We ran PBEsol on anti-La2O3-type Mg3Sb2 (+1% uniaxial strain along [11-20]) (remark: without LO-TO splitting) and found that its highest zone-center phonon is 245 cm-1.